DFT results

[SG4] MgCd2HgTe4 [P-42m], at 3 GPa: computed smallest direct gap = 0.846 eV
[evGW0@r2SCAN] α-SnS [Pnma], +2% biaxial strain in the (100) plane (remark: doubtful: the result may owe much to the strain of another method's geometry): computed energy gap = 1.67 eV; vs experiment: unstrained SnS (Pnma): band gap 1.1 eV
[mBEEF] AlW₂ [I4/mcm]: D(E) averaged from about 0.2 eV below to about 0.2 eV above EF = 0.605 states/eV per atom
[DFT-HSE06] Y₂Se₃ [C2/m], -1.5% biaxial strain in the (001) plane: wavenumber of the lowest-lying optical phonon at the Brillouin zone centre (negative if imaginary) = 77.29 cm⁻¹
[rVV10] WSn3S6Te2 [P3m1]: D(E) averaged from about 0.4 eV below to about 0.4 eV above EF = 0.285 states/eV per atom
[DFT-r2SCAN] HfScBa₂O₆ [Fm3̄m]: volume per atom = 14.6 Å^3/atom
[DFT-r2SCAN] PbZn3Se2STe [Cm]: heat of formation = -0.64 eV per atom
[PBEsol0+SOC] CaAsH [P2₁/m], on the lattice of SrAsH: computed smallest direct gap = 2.043 eV